Calculated properties

Crystal	Space group	Functional	Remark	net spin moment [μ_B/atom]
GdAu3O6	P-3m1	HSE06	the magnetic order is undecided	0.70
cubic VBO₄	#218	r2SCAN	-	0.00
cubic Cu₁₀Si₃	#215	r2SCAN	-	0.00
Ga4Sn	R-3m	r2SCAN+rVV10	-	0.00
tetragonal PbTh₃O₈	#125	HSE06	-	0.00
tetragonal MgHg₂	#139	r2SCAN	-	0.00
cubic HgTe₃	#229	r2SCAN+rVV10	-	0.00
rhombohedral LaSm(BO₃)₂	#148	HSE06	4f moments left out	0.00
Co2Sn5	C2/c	r2SCAN	-	0.00
trigonal zinc tin nitride	#156	HSE06	-	0.00
rhombohedral Hf₃SiC₄	#160	r2SCAN	-	0.00
orthorhombic Hf₂TaBe₂Ge₂	#71	r2SCAN	-	0.00